Computed values

| compound | symmetry | system | theory | result |
|---|---|---|---|---|
| ZnCo2ScGe2 | P-3m1, #164 | point defect Al_Co, 1 in 12 | r²SCAN | unit cell dimension a 3.995 angstrom; length of lattice vector c 6.294 angstrom; mean dopant–neighbour distance over the 7 closest atoms 2.566 angstrom; relative change in volume per atom 1.451 % |
| Ga5InS6 | P3m1, #156 | point defect Cd_In, 1 in 4 | r²SCAN+D3(BJ) | unit cell dimension a 3.643 angstrom; length of lattice vector c 23.26 angstrom; mean dopant–neighbour distance over the 4 closest atoms 2.516 angstrom; relative change in volume per atom -0.301 % |
| Ga3NiRh2 | P4/mmm, #123 | point defect Al_Ga (14-fold site), 1 in 12 | r²SCAN | unit cell dimension a 3.001 angstrom; length of lattice vector c 8.652 angstrom; mean dopant–neighbour distance over the 14 closest atoms 2.714 angstrom; relative change in volume per atom -0.188 % |
| Ni4W | C2/m, #12 | point defect Pt_Ni, 1 in 24 | r²SCAN | unit cell dimension a 8.054 angstrom; unit-cell edge length b 3.535 angstrom; length of lattice vector c 5.706 angstrom; mean dopant–neighbour distance over the 12 closest atoms 2.587 angstrom; relative change in volume per atom 1.652 % |